First-principles data

chalcopyrite ZnSnP2 in I-42d
functional: HSE
calculated minimum direct energy gap: 1.68 eV
measured: band gap = 1.45 eV (298 K)

magnesium cadmium telluride (Mg$_4$CdTe$_5$) in P3m1
functional: HSE
calculated minimum direct energy gap: 2.49 eV

Li2TiCl6 in P-31m
functional: HSE
calculated minimum direct energy gap: 3.44 eV

La2ZnO4 in P42/ncm
functional: HSE
calculated minimum direct energy gap: 3.10 eV

gadolinium silver telluride (GdAgTe$_2$) in P$\bar{4}$2$_1$m
functional: HSE
calculated minimum direct energy gap: 1.55 eV

(CH3NH3)2HgCl4 in Cmce
functional: HSE06+D3
calculated minimum direct energy gap: 3.36 eV
ρ$_{calc}$: 2.47 g/cc
decomposition energy (negative if stable): 51 meV per atom

dysprosium iridium oxide (Dy$_6$IrO$_{12}$) in R$\bar{3}$
functional: HSE
remark: 4f levels left out
calculated minimum direct energy gap: 2.16 eV

SrLaZnRuO6 in F-43m
functional: HSE
calculated minimum direct energy gap: 2.64 eV